First-principles data

4H-silicon carbide, Ga$_{\mathrm{Si}}$-Cl$_{\mathrm{C}}$, 4H polytype, charge +1, Cs symmetry by HSE06 at r²SCAN's lattice -> average distance between the defect Cl atom and 2 neighboring Si atoms 2.230 Å